DFT results

Crystal  Space group  Case  Functional  Remark  Result
Ir6Zn3AlGa2  Cmmm  -  HSE06  -  DOS near E$_F$ (about ±0.4 eV) 0.182 states/eV per atom; ΔH$_{mix}$ relative to Ir$_2$ZnAl (P4/mmm) and Ir$_2$ZnGa (P4/mmm) 0.365 meV atom⁻¹
La$_2$NiCu$_3$Si$_4$  P-4m2  Pt on the Cu site (PtCu) (site 1 of 3), sublattice concentration 1/9  HSE06  -  DOS near E$_F$ (about ±0.4 eV) 0.277 states/eV per atom
CoNi3Cu4  Cmm2  -  r²SCAN  -  DOS near E$_F$ (about ±0.4 eV) 0.851 states/eV per atom; degree of spin polarisation around E$_F$ -57.04 %; largest single-site spin moment (m$_{max}$) 1.962 μB
In$_9$SnBi$_2$  P4/mmm  neutral In vacancy (VIn) (site 4 of 4), 24 atoms per supercell  GAM  -  DOS near E$_F$ (about ±0.4 eV) 0.517 states/eV per atom
HfPt$_3$Se$_8$  P-3m1  neutral Pt vacancy (VPt) (site 2 of 2), 36 atoms per supercell  SOGGA  -  DOS near E$_F$ (about ±0.4 eV) 0.333 states/eV per atom
Mg$_6$YAg$_4$  P-6m2  In on the Mg site (InMg) (13-fold site), sublattice concentration 1/18  r²SCAN  -  DOS near E$_F$ (about ±0.4 eV) 0.406 states/eV per atom
Hf4TaSe5Te5  P3m1  -  optB88-vdW  -  DOS near E$_F$ (about ±0.4 eV) 0.298 states/eV per atom
Zr$_2$Nb$_2$WC$_5$  Cm  Ti on the Zr site (TiZr) (site 2 of 2), sublattice concentration 1/6  PBEsol  -  DOS near E$_F$ (about ±0.4 eV) 0.316 states/eV per atom
Pt2Pd5Al  Pbam  neutral Pd vacancy (site 3 of 3), 32-atom cell  SCAN+rVV10  -  DOS near E$_F$ (about ±0.4 eV) 0.978 states/eV per atom
Sr$_2$ZnAl$_3$  Cm  Ba on the Sr site (BaSr) (site 2 of 2), sublattice concentration 1/8  r2SCAN+SOC  -  DOS near E$_F$ (about ±0.4 eV) 0.426 states/eV per atom
ThCr2Si2-type NpCo$_2$Si$_2$  -  -  HSE06  not the ground state  DOS near E$_F$ (about ±0.4 eV) 0.342 states/eV per atom; degree of spin polarisation around E$_F$ 31.87 %; largest single-site spin moment (m$_{max}$) 3.162 μB
Ti2TaNbC4  I4/mmm  Si substituting for C (next to 2 Nb, 2 Ta and 2 Ti), 1 in 16  MS1  -  DOS near E$_F$ (about ±0.4 eV) 0.297 states/eV per atom
Mg4LaGa3  P4/mmm  -  OFR2  -  DOS near E$_F$ (about ±0.4 eV) 0.346 states/eV per atom
ordered YTe$_{0.5}$Se$_{0.5}$  R3m  -  r²SCAN  doubtful: the average over energy may be far from the value at the Fermi level itself, and can even change the other way  DOS near E$_F$ (about ±0.4 eV) 0.342 states/eV per atom
Co$_5$Ga$_6$  C2/m  neutral antisite Co on the Ga sublattice (CoGa) (12-fold site), 33 atoms per supercell  r²SCAN  -  DOS near E$_F$ (about ±0.4 eV) 0.478 states/eV per atom; degree of spin polarisation around E$_F$ -7.06 %; cell spin magnetic moment 4.664 μB; largest single-site spin moment (m$_{max}$) 2.036 μB
ZrMnGe$_2$  P4/nmm  -  PBEsol  -  DOS near E$_F$ (about ±0.4 eV) 0.495 states/eV per atom; degree of spin polarisation around E$_F$ 10.94 %; largest single-site spin moment (m$_{max}$) 2.070 μB
ordered Ta$_{1.5}$Nb$_{1.5}$Co$_2$Cu  I4/mmm  -  HSE12s  -  DOS near E$_F$ (about ±0.4 eV) 0.776 states/eV per atom
NiAs-type TiSe  P63/mmc  V substituting for Ti, 1 in 18  PBEsol  -  DOS near E$_F$ (about ±0.4 eV) 0.632 states/eV per atom
MAX-phase Ti$_2$GaC  -  Cu on the Ti site (CuTi), sublattice concentration 1/16  PBEsol  -  DOS near E$_F$ (about ±0.4 eV) 0.510 states/eV per atom
Ru3CuAl4  P4/mmm  neutral Ru vacancy (site 3 of 3), 32-atom cell  HSE06  -  DOS near E$_F$ (about ±0.4 eV) 0.229 states/eV per atom
Ru5Co3Ge2Si6  P4mm  Ni substituting for Si (site 4 of 6), 8.33% Ni  r²SCAN  -  DOS near E$_F$ (about ±0.4 eV) 0.265 states/eV per atom; degree of spin polarisation around E$_F$ -9.04 %; cell spin magnetic moment 7.487 μB; largest single-site spin moment (m$_{max}$) 1.336 μB
CaZrMn$_4$Si$_4$  P4/mmm  -  r²SCAN  -  DOS near E$_F$ (about ±0.4 eV) 0.466 states/eV per atom; degree of spin polarisation around E$_F$ -30.15 %; largest single-site spin moment (m$_{max}$) 2.482 μB
CuFe$_2$S$_3$  Pnma  -  LDA  -  DOS near E$_F$ (about ±0.4 eV) 0.739 states/eV per atom
MgPt$_3$  Cmmm  Ag on the Pt site (AgPt) (next to 4 Mg and 8 Pt), 8.33% Ag doping  r2SCAN+SOC  -  DOS near E$_F$ (about ±0.4 eV) 0.569 states/eV per atom
ScZn$_2$  P6$_3$/mmc  neutral Sc vacancy (VSc), 36 atoms per supercell  LDA  -  DOS near E$_F$ (about ±0.4 eV) 0.794 states/eV per atom
L12 FePd$_3$  -  Zr on the Fe site (ZrFe), sublattice concentration 1/8  r²SCAN  -  DOS near E$_F$ (about ±0.4 eV) 0.688 states/eV per atom; degree of spin polarisation around E$_F$ -34.60 %; largest single-site spin moment (m$_{max}$) 3.635 μB
MgIrZn$_2$O$_6$  R3  neutral antisite Zn on the Ir sublattice (ZnIr), 40 atoms per supercell  PBEsol  -  DOS near E$_F$ (about ±0.4 eV) 0.456 states/eV per atom
Pt$_5$Sn$_2$  P4/mmm  -  PBEsol  -  DOS near E$_F$ (about ±0.4 eV) 0.271 states/eV per atom; G$_H$ 68.18 GPa; Young's modulus E in the Hill approximation 183.6 GPa; second-order elastic constant C$_{11}$ 265.0 GPa; second-order elastic constant C$_{12}$ 165.6 GPa; second-order elastic constant C$_{13}$ 168.7 GPa
Sr$_4$TaTi$_3$O$_{12}$  Im-3m  neutral O vacancy (VO) (next to 1 Ta and 1 Ti), 40 atoms per supercell  BEEF-vdW  -  DOS near E$_F$ (about ±0.4 eV) 0.235 states/eV per atom
pyrite iridium oxide  -  F on the O site (FO), sublattice concentration 1/16  PBEsol  -  DOS near E$_F$ (about ±0.4 eV) 0.587 states/eV per atom
ordered Cs$_2$La$_2$Bi$_2$Se$_{0.5}$S$_{0.5}$  Cmmm  -  r²SCAN  -  DOS near E$_F$ (about ±0.4 eV) 0.396 states/eV per atom; ΔH$_{mix}$ relative to Cs$_2$La$_2$Bi$_2$S (I4/mmm) and Cs$_2$La$_2$Bi$_2$Se (I4/mmm) -0.443 meV atom⁻¹
PtBiSe  P213  Pb substituting for Bi, 1 in 8  HSE06  -  DOS near E$_F$ (about ±0.4 eV) 0.359 states/eV per atom